DFT (r2SCAN) predicts that orthorhombic LiSi2N3 (No. 36) has a magnetic moment per atom of 0.00 μB/atom.
anisotropic Eliashberg theory in PBEsol gives hexagonal tungsten carbide (No. 187) a Tc (aniso. Eliashberg) of 0.0 K. Experimentally, WC (B1, Fm-3m) has a superconducting temperature of 10 K (composition approximate).